First-principles data

PBEsol ΔSCF on r2SCAN+rVV10 geometries gives a C atom (bonded to H, N and C, and to Pt of the surface; one of 2 alike) of intact adsorbed pyridine on bare Pt(111) (coverage 0.94 per nm²) (remark: its lab check passed, but had no case like this) a core-level C 1s binding energy (from the Fermi level, calibrated to one measured line) of 284.99 eV.
r2SCAN ΔSCF on r2SCAN+rVV10 geometries predicts that a C atom (bonded to 3 H and Si; one of 3 alike) of intact adsorbed SiHMe3 on clean monoclinic ZrO$_2$($\bar{1}$11) slab (0.75 nm⁻² coverage) (remark: its lab check passed, but had no case like this; at best metastable, as a reacted form is lower) has a core-level C 1s binding energy (from the vacuum level of the adsorbate-free surface, calibrated to one measured line) of 289.68 eV.
RPBE ΔSCF on r2SCAN+rVV10 geometries gives a C atom (in a molecule with no bond to the surface; bonded to H, O and 2 C) of intact adsorbed AlMe2(OiPr) on H-covered Ru(0001) (θ = 1 ML, fcc sites) (0.99 nm⁻² coverage) (remark: its lab check passed, but had no case like this; at best metastable, as a reacted form is lower) a core-level C 1s binding energy (from the Fermi level, calibrated to one measured line) of 285.27 eV.
PBEsol ΔSCF on r2SCAN+rVV10 geometries gives a C atom (bonded to 3 H and S) of intact adsorbed MeSO3H on bare Co(0001) (coverage 1.19 per nm²) (remark: its lab check passed, but had no case like this; at best metastable, as a reacted form is lower) a core-level C 1s binding energy (from the Fermi level, calibrated to one measured line) of 285.48 eV.
HSE06 ΔSCF on r2SCAN+rVV10 geometries predicts that a C atom (in C2H6AlO; bonded to 3 H and Al) of the adsorbed product of the step O-AlMe2* + N2O → O-AlMe(OMe)* + N2 (earlier: AlMe3 monomer binds at O-H and loses Me as CH4) on α-cristobalite SiO$_2$(101) slab with single (Q3) silanols at a coverage of 4.9 nm⁻² (0.61 nm⁻² coverage) (remark: its lab check passed, but had no case like this; the product may have lower forms) has a core-level C 1s binding energy (from the vacuum level of the adsorbate-free surface, calibrated to one measured line) of 289.14 eV.
HSE06 ΔSCF on r2SCAN+rVV10 geometries gives a C atom (bonded to 2 F and C; C-F 1.30 Å, C-C 1.34 Å) of intact adsorbed hexafluorobutadiene on amorphous Al2O3 with 7.2 F per nm² (coverage 0.90 per nm²) (remark: its lab check passed, but had no case like this; one small patch, and a learned potential made the glass; the surface is metastable, as it has a lower form) a core-level C 1s binding energy (from the vacuum level of the adsorbate-free surface, calibrated to one measured line) of 296.62 eV.
r2SCAN ΔSCF on r2SCAN+rVV10 geometries predicts that a C atom (bonded to 2 H, O and C) of intact adsorbed EtOH on clean (111) surface of palladium (0.95 nm⁻² coverage) has a core-level C 1s binding energy (from the Fermi level, calibrated to one measured line) of 285.92 eV.
PBEsol ΔSCF on r2SCAN+rVV10 geometries predicts that a C atom (in C6H14N; bonded to 3 H and C; one of 4 alike) of the adsorbed product of the step SiH3(NiPr2) → SiH3* + NiPr2* on bare Cu(111) (coverage 1.14 per nm²) (remark: its lab check passed, but had no case like this; the product may have lower forms) has a core-level C 1s binding energy (from the Fermi level, calibrated to one measured line) of 284.23 eV.
r2SCAN ΔSCF on r2SCAN+rVV10 geometries predicts that a C atom (bonded to N and 3 C) of intact adsorbed Ta(NtBu)(NEt2)3 on clean (110) surface of molybdenum (0.65 nm⁻² coverage) (remark: its lab check passed, but had no case like this) has a core-level C 1s binding energy (from the Fermi level, calibrated to one measured line) of 286.25 eV.
r2SCAN ΔSCF on r2SCAN+rVV10 geometries predicts that a C atom (bonded to 3 F and C; one of 2 alike) of intact adsorbed hexafluoroacetylacetone (enol) on hydroxylated monoclinic ($\bar{1}$11) HfO$_2$ with surface densities of 2.3 × 10¹⁴ cm⁻² terminal OH, 2.3 × 10¹⁴ cm⁻² bridging OH and 2.3 × 10¹⁴ cm⁻² H$_2$O (0.76 nm⁻² coverage) (remark: its lab check passed, but had no case like this; at best metastable, as a reacted form is lower; a bond of the surface opens) has a core-level C 1s binding energy (from the vacuum level of the adsorbate-free surface, calibrated to one measured line) of 296.80 eV.
PBEsol ΔSCF on r2SCAN+rVV10 geometries gives a C atom (bonded to 3 H and C; one of 4 alike) of intact adsorbed Hf(NEtMe)4 on Si(100)-(2×1), with one OH and one H on each dimer, and every OH on the same side of the row (coverage 0.42 per nm²) (remark: its lab check passed, but had no case like this; the surface is metastable, as it has a lower form; at best metastable, as a reacted form is lower) a core-level C 1s binding energy (from the vacuum level of the adsorbate-free surface, calibrated to one measured line) of 289.48 eV.
PBEsol ΔSCF on r2SCAN+rVV10 geometries gives a C atom (bonded to 2 H and 2 C; 2.9 Å above the adsorbate-free surface's top heavy atom) of intact adsorbed Ru(EtCp)2 on clean c-TaN(100) with a distorted structure (0.65 nm⁻² coverage) (remark: its lab check passed, but had no case like this; the thin slab distorts; the surface is metastable, as it has a lower form; a lower magnetic state wasn't used; partly dissociated, with a bond stretched by over 18%; the slab is probably too thin, so it may be 0.4 eV off; a bond of the surface opens) a core-level C 1s binding energy (from the Fermi level, calibrated to one measured line) of 285.40 eV.
HSE06 ΔSCF on r2SCAN+rVV10 geometries gives a C atom (in CH3AlCl; bonded to 3 H and Al) of reacted AlMe2Cl (split into CH3AlCl (on Cu and O) and CH3O (with O from the slab, with no bond to the surface)) on pristine Cu$_2$O (111) facet (0.81 nm⁻² coverage) (remark: its lab check passed, but had no case like this; another termination may be more stable; the surface is metastable, as it has a lower form; other products may be lower) a core-level C 1s binding energy (from the vacuum level of the adsorbate-free surface, calibrated to one measured line) of 289.14 eV.
r2SCAN ΔSCF on r2SCAN+rVV10 geometries predicts that a C atom (in C9H17N2Zr; bonded to H, 2 C and Zr; one of 5 alike) of the adsorbed product of the step N-H* + ZrCp(NMe2)3 → N-Zr(C5H5)(NMe2)2* + HNMe2 on AlN(10$\bar{1}$0) with one NH$_2$ on each surface Al atom and one H on each surface N atom (1.08 nm⁻² coverage) (remark: its lab check passed, but had no case like this; the product may have lower forms) has a core-level C 1s binding energy (from the vacuum level of the adsorbate-free surface, calibrated to one measured line) of 288.48 eV.
RPBE ΔSCF on r2SCAN+rVV10 geometries predicts that a C atom (bonded to H, N and 2 C; one of 2 alike) of intact adsorbed SiH3(NiPr2) on clean (110) surface of tungsten (0.88 nm⁻² coverage) (remark: its lab check passed, but had no case like this; partly dissociated, with a bond stretched by over 18%; at best metastable, as a reacted form is lower; the hole is probably overscreened in this small cell; a charge-transfer final state, so the main line may lie higher) has a core-level C 1s binding energy (from the Fermi level, calibrated to one measured line) of 285.79 eV.
PBEsol ΔSCF on r2SCAN+rVV10 geometries gives a C atom (in C2H4; bonded to 2 H and C, and to Ge of the surface) of reacted C2H4 (inserted into a surface Ge-Si bond) on Si0.5Ge0.5(100), with OH on each dimer's Si and H on its Ge, on alternate sides of the row (coverage 0.82 per nm²) (remark: one random arrangement of the alloy; other products may be lower) a core-level C 1s binding energy (from the vacuum level of the adsorbate-free surface, calibrated to one measured line) of 288.60 eV.